DFT results

initially adsorbate-free Al(111) slab with O added at an areal density of 21.8 nm⁻², recoil ejection of AlO from the surface, outward normal recoil on the AlO moiety as a whole, bridging ligands shared with neighbours included, surface coordination 4 Al-Al/3 Al-O/2 O-Al, Al 0.66 Å down from the highest atom, 0.83 nm² surface cell, 0 K, 15.28 eV, one trajectory; r²SCAN molecular dynamics; magnetic moment within the AlO's atomic spheres (at 6.63 fs): 0.00 μB; magnetic moment within the AlO's atomic spheres (at 13.69 fs): 0.00 μB; magnetic moment within the AlO's atomic spheres (at 20.09 fs): 0.00 μB; magnetic moment within the AlO's atomic spheres (at 28.7 fs): 0.05 μB; magnetic moment within the AlO's atomic spheres (at 39.49 fs): 0.17 μB; magnetic moment within the AlO's atomic spheres (at 50.92 fs): 0.32 μB